AgCu₈Sn₃ (C2, #5) by DFT (PBEsol) (remark: doubtful) => density of states within about 0.4 eV of the Fermi level 0.258 states/eV per atom